{"formula": "tetragonal CdSn4Te5", "sg": "I4, no. 79", "xc": "SevenNet-l3i5 (machine-learned potential)", "polycrystalline shear modulus in the Voigt-Reuss-Hill approximation [GPa]": 12.66, "isotropic Young's modulus in the Voigt–Reuss–Hill (VRH) scheme [GPa]": 33.91, "C11 [GPa]": 80.96, "C12 [GPa]": 27.24, "C13 [GPa]": 15.40, "C33 [GPa]": 50.85}
{"formula": "monoclinic Sn2PtS3Se3", "sg": "Cm, no. 8", "case": "+2% biaxial strain in the (001) plane", "xc": "r2SCAN+rVV10", "maximum first-shell Sn–neighbour separation r_max [Å]": 2.708, "strain component in the direction normal to (001) [%]": -2.603}